Computed values

PBEsol predicts that a free-standing 2D crystal of lead selenite (PbSeO3) (under an in-plane biaxial strain of +1.5%) has a hole effective mass m_h* harmonically averaged over directions of 2.318 m_0.
PET-OMAD-S (machine-learned potential) gives Zr2CN [R-3m] (+1.5% biaxial strain in the (0001) plane) a mean atomic volume of 12.5 A^3/atom.
PET-OMat-S (machine-learned potential) gives VMnCa2O6 [P4/mmm, No. 123] a mean atomic volume of 11.3 A^3/atom.
PET-OMat-S (machine-learned potential) predicts that Ni2Pt2GeSi3 [P4mm, No. 99] (+2% biaxial strain parallel to (001)) has an E_strained − E_unstrained of 6.730 meV/atom and an average in-plane stress (tensile positive) of 3.889 GPa.
rigid-ion Morse (force field) predicts that Ti2CaBaO6 [P4mm, No. 99] (-3% biaxial strain parallel to (001)) (remark: doubtful: it relaxed to a cell whose proportions differ from the given one's by over 8%) has an E_strained − E_unstrained of 19.34 meV/atom and an average in-plane stress (tensile positive) of -8.965 GPa.
PBEsol gives SnSiGe2 [I-42d] (-1% biaxial strain in the (001) plane) a theoretical band gap of 0.37 eV.
SCAN predicts that BaHfPBi [R3m] has a DOS within ~0.2 eV of E_F of 0.376 states/eV per atom and an average Fermi velocity of 5.326 10⁵ m/s.
PBEsol gives Al4IrPt3 [R3, No. 146] a ΔE_f of -0.97 eV/atom.
PW91 gives cubic perovskite calcium ferrate(IV) a net magnetization of 0.69 μB per atom.
PBEsol gives NbTa5N6 [P-6, No. 174] (uniaxially strained by -2.4% along [11-20]) a DOS within ~0.4 eV of E_F of 0.108 states/eV per atom, an E_strained − E_unstrained of 9.467 meV/atom and an applied uniaxial stress (σ > 0 for tension) of -10.91 GPa.
r2SCAN predicts that Mo3Ti3C2N4 [P-3m1, No. 164] has a lattice constant a of 2.937 Å, a c lattice constant of 16.31 Å, a crystallographic density D_x of 6.968 g/cm3 and an average distance from each atom to its closest neighbor of 2.161 Å.
r2SCAN gives GaInPAs [R3m, No. 160] a mean atomic volume of 24.3 A^3/atom.
PBEsol gives NbHf2O6 [P-3m1, No. 164] (uniaxially strained by -0.75% along [1-100]) a ⟨ε_⊥⟩ of 0.299 %.
LDA gives beta-cobalt a B_0 of 274 GPa. In experiments on Co (Fm-3m), the bulk modulus is 187 GPa (fcc).
PBEsol predicts that Zr3CN2 [P-3m1, No. 164] (+1% biaxial strain parallel to (0001)) has a mean atomic volume of 12.3 A^3/atom.
PBEsol gives BaSrZr2O6 [Fm-3m] a B_0 of 164 GPa.
MACE-MPA-0+D3(BJ) (machine-learned potential) predicts that Y3Si6N11 [P4bm, No. 100] has a mean atomic volume of 11.8 A^3/atom.
PBEsol gives CoRu7 [Pmmm, No. 47] a net magnetization of 0.15 μB per atom.
vdW-DF gives 2H graphite (carbon) (+2% biaxial strain parallel to (0001)) (remark: without LO-TO splitting) a highest-frequency Γ mode without LO–TO splitting of 1392 cm-1. In the lab, unstrained C (graphite, P63/mmc) shows a highest zone-centre phonon of 1588 cm⁻¹ (E1u infrared-active mode, infrared spectroscopy).
r2SCAN+rVV10 gives Al4ZnCdO8 [F-43m, No. 216] a theoretical band gap of 3.85 eV.
LDA predicts that Sn3GeO4 [Cm] (at 8 GPa) has an electron effective mass m* of 0.25 m_0.
PBEsol predicts that ordered In0.5Al1.5O3 [R3, No. 146] (+2.4% (0001) biaxial strain, out-of-plane dimension fixed) has an average in-plane stress (tensile positive) of 12.28 GPa.
revPBE predicts that cadmium sulfide (CdS) [P63mc, No. 186] has an electron effective mass m* of 0.13 m_0. In experiments on CdS (phase not stated), the electron mass is 0.21 m_e (averaged effective mass).
PBEsol predicts that ordered Cs0.5K0.5Cl [R-3m, No. 166] (at a pressure of 2 GPa) has a theoretical lowest direct bandgap of 5.176 eV.
PBEsol predicts that Pb2Si4CGe5 [P3m1] has a DOS within ~0.4 eV of E_F of 0.367 states/eV per atom.
PET-OMat-S (machine-learned potential) gives ZrBa2Te4 [I4/mmm, No. 139] (remark: without LO-TO splitting) a highest-frequency Γ mode without LO–TO splitting of 181 cm-1.
vdW-DF2 gives Al4NiPt3 [R3, No. 146] a DOS within ~0.2 eV of E_F of 0.253 states/eV per atom.
PBEsol gives L12 Ni3Pt [Pm-3m, No. 221] a θ_D from elastic constants of 408.0 K.
PBE+D3(BJ) gives GaB5N5P [Cm, No. 8] a d_avg (Ga site to first-shell neighbours) of 1.921 Å.
PBE+D3 gives a free-standing 2D crystal of Ge2CO2 (under an in-plane biaxial strain of +3%) an E_vac − E_VBM of 7.75 eV.
PBEsol predicts that cupric oxide (CuO) [P42/mmc, No. 131] has a DOS within ~0.2 eV of E_F of 0.555 states/eV per atom and an average Fermi velocity of 2.997 10⁵ m/s.
PBE gives Sn2GeSeTe2 [P3m1] a mean atomic volume of 29.9 A^3/atom.